Calculations on an O atom (neighbours Ga at 1.83 Å (which has 4 O), Ga at 1.87 Å (3 O), In at 2.34 Å (5 O); 2.72 Å from the defect) at an O vacancy (charge +1; the missing O was bonded to 2 Ga and 1 Zn; nearest metals Ga at 1.8 Å, Zn at 2.1 Å, Ga at 2.7 Å, Zn at 3.1 Å and Zn at 3.6 Å) in a-InGaZnO$_{4}$ at a low density of 5.24 g/cm³ with LAK on r²SCAN geometries (remark: not checked against measurements; a learned potential made the glass; this form is never the stable one in HSE06) yield a Fermi contact coupling A$_{iso}$ of ¹⁷O of -71.0 MHz, a smallest-magnitude principal value of the ¹⁷O hyperfine tensor of -62.3 MHz, an intermediate-magnitude principal value of the ¹⁷O hyperfine tensor of -62.4 MHz and a largest-magnitude ¹⁷O A-tensor principal component of -88.4 MHz.

With HSE06 on r²SCAN geometries, we obtain for an O atom (neighbours Ga at 1.85 Å (which has 4 O), Ga at 1.90 Å (3 O), Zn at 1.94 Å (5 O); 3.06 Å from the defect) at an O vacancy (charge +1; the missing O was bonded to 1 Ga and 3 Zn; nearest metals Ga at 2.0 Å, Zn at 2.2 Å, Zn at 2.3 Å, Zn at 2.7 Å and Zn at 3.3 Å) in amorphous Ga-Zn oxide (Ga:Zn = 1:2) (remark: not checked against measurements; a learned potential made the glass; this form is never the stable one in HSE06) a Fermi contact coupling A$_{iso}$ of ¹⁷O of -62.8 MHz, a smallest-magnitude principal value of the ¹⁷O hyperfine tensor of -53.3 MHz, an intermediate-magnitude principal value of the ¹⁷O hyperfine tensor of -53.3 MHz and a largest-magnitude ¹⁷O A-tensor principal component of -81.7 MHz.

With r²SCAN, we obtain for an O atom (neighbours Zn at 1.98 Å (which has 3 O), Zn at 1.99 Å (4 O), Zn at 2.01 Å (4 O), Zn at 2.07 Å (4 O); 2.41 Å from the defect) at an O vacancy holding two H (charge +1; as two H on metals; the missing O was bonded to 2 Ga and 1 Zn; nearest metals Ga at 1.7 Å, Zn at 1.8 Å, Ga at 2.9 Å, Zn at 3.5 Å and Zn at 3.5 Å) in amorphous Ga-Zn mixed oxide with a molar Ga-to-Zn ratio of 1:5 (remark: a learned potential made the glass; this form is never the stable one in HSE06) a Fermi contact coupling A$_{iso}$ of ¹⁷O of -33.7 MHz, a smallest-magnitude principal value of the ¹⁷O hyperfine tensor of -11.3 MHz, an intermediate-magnitude principal value of the ¹⁷O hyperfine tensor of -11.7 MHz and a largest-magnitude ¹⁷O A-tensor principal component of -78.1 MHz.

With HSE06 on r²SCAN geometries, we obtain for an O atom (neighbours Ga at 1.87 Å (which has 4 O), Ga at 1.89 Å (4 O), Zn at 1.94 Å (4 O); 2.47 Å from the defect) at an O vacancy (charge +1; the missing O was bonded to 1 In, 1 Ga and 1 Zn; nearest metals Ga at 1.7 Å, Zn at 1.9 Å, In at 2.1 Å, Zn at 3.3 Å and In at 3.4 Å) in non-crystalline In–Ga–Zn oxide with [In]:[Ga]:[Zn] = 2:1:2 (remark: not checked against measurements; a learned potential made the glass; this form is never the stable one in HSE06) a Fermi contact coupling A$_{iso}$ of ¹⁷O of -66.4 MHz, a smallest-magnitude principal value of the ¹⁷O hyperfine tensor of -57.7 MHz, an intermediate-magnitude principal value of the ¹⁷O hyperfine tensor of -57.9 MHz and a largest-magnitude ¹⁷O A-tensor principal component of -83.8 MHz.

With HSE06 on r²SCAN geometries, we obtain for an O atom (neighbours Ga at 1.84 Å (which has 3 O), Ga at 1.91 Å (5 O), Ga at 1.92 Å (4 O); 2.51 Å from the defect) at an O vacancy (charge +1; the missing O was bonded to 3 Ga; nearest metals Ga at 1.7 Å, Ga at 1.9 Å, Ga at 2.1 Å, Ga at 3.0 Å and Ga at 3.5 Å) in amorphous form of Ga$_{2}$O$_{3}$ (remark: not checked against measurements; a learned potential made the glass; this form is never the stable one in HSE06) a Fermi contact coupling A$_{iso}$ of ¹⁷O of -60.7 MHz, a smallest-magnitude principal value of the ¹⁷O hyperfine tensor of -51.2 MHz, an intermediate-magnitude principal value of the ¹⁷O hyperfine tensor of -51.7 MHz and a largest-magnitude ¹⁷O A-tensor principal component of -79.2 MHz.

Calculations on an O atom (neighbours Ga at 1.81 Å (which has 3 O), In at 2.10 Å (6 O), In at 2.25 Å (6 O); 2.85 Å from the defect) at an O vacancy (charge +1; the missing O was bonded to 1 Ga and 3 Zn; nearest metals Ga at 1.8 Å, Zn at 2.1 Å, Zn at 2.2 Å, Zn at 2.2 Å and In at 2.9 Å) in non-crystalline In–Ga–Zn oxide with [In]:[Ga]:[Zn] = 1:1:2 with LAK on r²SCAN geometries (remark: not checked against measurements; a learned potential made the glass; it may ionize in a larger cell; this form is never the stable one in HSE06) yield a Fermi contact coupling A$_{iso}$ of ¹⁷O of -47.0 MHz, a smallest-magnitude principal value of the ¹⁷O hyperfine tensor of -35.7 MHz, an intermediate-magnitude principal value of the ¹⁷O hyperfine tensor of -36.3 MHz and a largest-magnitude ¹⁷O A-tensor principal component of -69.1 MHz.

With r²SCAN, we obtain for an O atom (neighbours Ga at 1.85 Å (which has 4 O), Zn at 1.94 Å (5 O), In at 2.10 Å (6 O); H at 2.10 Å; 2.1 Å from the defect) at interstitial H (charge 0; as unbonded H; nearest metals Zn at 2.3 Å, Ga at 2.5 Å, Zn at 2.7 Å, Ga at 2.7 Å and In at 2.7 Å) in non-crystalline In–Ga–Zn oxide with [In]:[Ga]:[Zn] = 1:2:1 (remark: a learned potential made the glass; this form is never the stable one in HSE06) a Fermi contact coupling A$_{iso}$ of ¹⁷O of -70.0 MHz, a smallest-magnitude principal value of the ¹⁷O hyperfine tensor of -52.0 MHz, an intermediate-magnitude principal value of the ¹⁷O hyperfine tensor of -52.0 MHz and a largest-magnitude ¹⁷O A-tensor principal component of -106 MHz.

With r²SCAN, we obtain for an O atom (neighbours Zn at 1.91 Å (which has 4 O), Zn at 1.99 Å (4 O), Zn at 2.08 Å (4 O), In at 2.27 Å (6 O); 2.49 Å from the defect) at an O vacancy holding two H (charge +1; as two H on metals; the missing O was bonded to 1 In and 3 Zn; nearest metals Zn at 2.0 Å, Zn at 2.1 Å, In at 2.2 Å, Zn at 2.8 Å and Zn at 3.3 Å) in amorphous In-Ga-Zn oxide (In:Ga:Zn = 3:1:1) (remark: a learned potential made the glass; the structure isn't a minimum in HSE06; this form is never the stable one in HSE06) a Fermi contact coupling A$_{iso}$ of ¹⁷O of -17.4 MHz, a smallest-magnitude principal value of the ¹⁷O hyperfine tensor of 4.5 MHz, an intermediate-magnitude principal value of the ¹⁷O hyperfine tensor of 4.9 MHz and a largest-magnitude ¹⁷O A-tensor principal component of -61.6 MHz.

With r²SCAN, we obtain for an O atom (neighbours Ga at 1.86 Å (which has 3 O), Ga at 1.87 Å (4 O), Zn at 1.95 Å (5 O); 3.17 Å from the defect) at an O vacancy (charge +1; the missing O was bonded to 1 In, 1 Ga and 1 Zn; nearest metals Ga at 2.1 Å, In at 2.1 Å, Zn at 2.5 Å, Zn at 3.2 Å and Ga at 3.4 Å) in non-crystalline In–Ga–Zn oxide with [In]:[Ga]:[Zn] = 1:3:6 (remark: not checked against measurements; a learned potential made the glass; this form is never the stable one in HSE06) a Fermi contact coupling A$_{iso}$ of ¹⁷O of -55.6 MHz, a smallest-magnitude principal value of the ¹⁷O hyperfine tensor of -49.1 MHz, an intermediate-magnitude principal value of the ¹⁷O hyperfine tensor of -49.4 MHz and a largest-magnitude ¹⁷O A-tensor principal component of -68.2 MHz.

Calculations on an O atom (neighbours Ga at 1.84 Å (which has 4 O), Ga at 1.84 Å (3 O), Zn at 2.09 Å (5 O); 2.59 Å from the defect) at an O vacancy (charge +1; the missing O was bonded to 1 In, 1 Ga and 2 Zn; nearest metals Ga at 1.6 Å, Zn at 1.8 Å, In at 2.6 Å, Zn at 2.8 Å and Ga at 3.4 Å) in non-crystalline In–Ga–Zn oxide with [In]:[Ga]:[Zn] = 1:3:2 with r²SCAN (remark: not checked against measurements; a learned potential made the glass; this form is never the stable one in HSE06) yield a Fermi contact coupling A$_{iso}$ of ¹⁷O of -32.7 MHz, a smallest-magnitude principal value of the ¹⁷O hyperfine tensor of -20.7 MHz, an intermediate-magnitude principal value of the ¹⁷O hyperfine tensor of -21.0 MHz and a largest-magnitude ¹⁷O A-tensor principal component of -56.5 MHz.

With r²SCAN, we obtain for an O atom (neighbours Ga at 1.84 Å (which has 3 O), Ga at 1.89 Å (5 O), Ga at 1.90 Å (4 O); 2.74 Å from the defect) at an O vacancy (charge +1; the missing O was bonded to 2 In and 2 Ga; nearest metals Ga at 1.8 Å, In at 2.1 Å, In at 2.2 Å, Ga at 2.5 Å and Ga at 3.8 Å) in amorphous In-Ga mixed oxide with a molar In-to-Ga ratio of 1:2 (remark: not checked against measurements; a learned potential made the glass; this form is never the stable one in HSE06) a Fermi contact coupling A$_{iso}$ of ¹⁷O of -58.3 MHz, a smallest-magnitude principal value of the ¹⁷O hyperfine tensor of -47.1 MHz, an intermediate-magnitude principal value of the ¹⁷O hyperfine tensor of -47.5 MHz and a largest-magnitude ¹⁷O A-tensor principal component of -80.3 MHz.